Calculated properties

| compound | symmetry | system | functional | ΔE_f [eV atom⁻¹] | measured |
|---|---|---|---|---|---|
| GdLi₃Sb₂ | P3̄m1 | - | r2SCAN | -0.96 | - |
| Zr₂CuAgF₁₁ | Cmmm | - | r2SCAN | -3.12 | - |
| Be₂Pt₄NaAs₂ | P4/mmm | - | r²SCAN+rVV10 | -0.53 | - |
| kyawthuite (BiSbO₄) | C2/c | - | r²SCANh | -1.43 | - |
| CrRbCl₃ | C2/m | - | r²SCAN+U+rVV10 | -1.75 | - |
| V₅NiSe₈ | P2₁/m | - | PBEsol | -0.69 | - |
| CsTe | Immm | - | r2SCAN | -1.05 | - |
| MgSiF6 | P312 | - | r2SCAN | -3.58 | - |
| Ca₃P₃N₇ | Cc | - | r2SCAN | -1.06 | - |
| LiH₂PO₄ | C2 | - | r²SCAN+rVV10 | -1.95 | LiH2PO4 (Pna21): formation enthalpy -1586.6 kJ/mol (298 K) |
| VTaI₆ | P3̄1m | - | r²SCAN+rVV10 | -0.64 | - |
| AlHo₃Ba₆O₁₂ | P2/c | - | HSE06 | -3.03 | - |
| V₈O₇F₂ | P3̄m1 | - | r²SCAN+rVV10 | -2.39 | - |
| Rb2LiYSb2 | P-4m2 | - | r2SCAN | -0.90 | - |
| ordered Zr₀.₅Ti₀.₅As | P6₃mc | - | r2SCAN | -1.19 | - |
| MnPbK₄Te₄ | I4̄ | - | PBE | -0.71 | - |
| BiYRa₂O₆ | Fm3̄m | - | r²SCAN+rVV10 | -2.69 | - |
| Ni₂ZnF₉ | P1 | - | r²SCAN+U | -1.86 | - |
| Ti₄O₅ | I4/m | - | r²SCAN+U | -2.90 | - |
| Na3Li5Fe4O12 | C2 | - | r²SCAN+U | -1.77 | - |
| ordered Ge₀.₅Si₁.₅Te₃ | R3̄m | - | PBE | -0.04 | - |
| hexagonal NiS | - | - | r²SCAN+rVV10 | -0.51 | formation enthalpy -92.8 kJ/mol (NiAs type, 298 K) |
| Mn₃Mo₃Nb | P6̄m2 | - | r²SCAN+rVV10 | 0.06 | - |
| NaTa2NbO6 | Immm | no spin | r2SCAN | -2.79 | - |
| ordered Cs₀.₅Li₀.₅F | P4/nmm | - | r²SCAN+rVV10 | -3.02 | - |
| Ho₂O₂Se | P3̄m1 | - | PBE | -3.12 | - |
| KCaF3 | Pm-3m | - | r2SCAN | -3.69 | - |
| Sr₂BN₅ | R3̄m | - | r2SCAN | -0.81 | - |
| Co₂CaSiO₆ | Pm | - | r²SCAN+U | -2.06 | - |
| InCuPdMg | F4̄3m | - | r2SCAN | -0.40 | - |
| TaTl₂CsS₄ | P4̄2₁c | - | r2SCAN | -1.06 | - |
| BaB2S4 | Cc | - | PBE | -1.00 | - |